| Formula | Case | Functional | Remark | Result |
|---|---|---|---|---|
| amorphous InGaZnO4 (cooled at 3 K/ps) | O atom (bonded to 2 In, 1 Ga and 1 Zn at 1.87 to 2.29 Å), defect-free, quenched sample 8 | LAK on r2SCAN geometries | such values missed their lab check; a learned potential made the glass | quadrupole coupling C_Q of ¹⁷O -1.96 MHz |
| amorphous 4:2:3 indium-gallium-zinc oxide | O atom (bonded to 3 In and 1 Zn at 2.06 to 2.29 Å), defect-free quenched configuration #5 | LAK on r2SCAN geometries | such values missed their lab check; a learned potential made the glass; the sign means little, as η is near 1 | quadrupole coupling C_Q of ¹⁷O -2.28 MHz |
| amorphous 5:1:6 indium-gallium-zinc oxide | O atom (bonded to 2 In and 2 Zn; 2.74 Å from the defect) at interstitial H (charge -1; as a hydroxyl; nearest metals Zn at 2.5 Å, In at 2.6 Å, In at 2.6 Å, Ga at 2.7 Å and Zn at 2.9 Å) | r²SCAN | such values missed their lab check; a learned potential made the glass; it may ionize in a larger cell; metals trap two of the electrons, and in HSE06 such forms are almost never as stable as charge +1 | quadrupole coupling C_Q of ¹⁷O 3.12 MHz; field-gradient asymmetry η 0.57 |
| non-crystalline In-Ga oxide of metal composition In:Ga = 1:1 | O atom (bonded to 1 In and 2 Ga; 2.90 Å from the defect) at an O vacancy (charge +2; the missing O was bonded to 2 In and 1 Ga; nearest metals In at 2.1 Å, Ga at 2.5 Å, In at 2.6 Å, In at 3.2 Å and In at 3.3 Å) | HSE06 on r2SCAN geometries | such values missed their lab check; a learned potential made the glass; includes a lasting rearrangement of the glass | quadrupole coupling C_Q of ¹⁷O 5.76 MHz |